DFT results

crystal  symmetry  system  functional  remark  result
rhombohedral Li₆O₆Te  R-3  ε_biax = +3.6% in the (0001) plane  DFT-PBE  -  strain along the (0001) plane normal -2.908 %
trigonal MoN₂Ti  P-3m1  cell parameters taken from ZrMoN₂  PBE+SOC  doubtful  near-Fermi-level density of states (DOS, window half-width ≈ 0.2 eV) 0.345 states/eV per atom
CoTiO2Br2  -  sheet, +2% uniaxial strain in its plane, at right angles to a shortest lattice vector  DFT-PBEsol  -  net magnetic moment μ 0.49 μB per atom
trigonal Ni₂Pd  P-3m1  -  DFT-PBEsol  doubtful  net magnetic moment μ 0.53 μB per atom
BrGe₂N  -  freestanding sheet  DFT-PBE  without LO-TO splitting  highest optical phonon frequency at Γ 640 cm-1
hexagonal Mg₂Ni  -  ε_biax = -2.4% in the (10-10) plane  DFT-PBEsol  -  near-Fermi-level density of states (DOS, window half-width ≈ 0.4 eV) 0.469 states/eV per atom; strain energy 9.183 meV/atom; avg. in-plane stress (+ = tension) -3.807 GPa
tetragonal Ca₂Cl₂O₂Zn  I4/mmm  pressurized to 15 GPa  DFT (r2SCAN)  -  m_e* 0.52 m₀
monoclinic C₃HfMoTa  C2/c  -1% strain applied along the [010] axis  DFT-PBE  -  unit-cell edge length a 5.522 Å; lattice constant b 9.427 Å; c-axis lattice parameter 5.510 Å; crystallographic density D_x 12.07 g/cm³; mean NN distance 2.214 Å; shortest center-to-vertex distance in the C coordination polyhedron 2.196 Å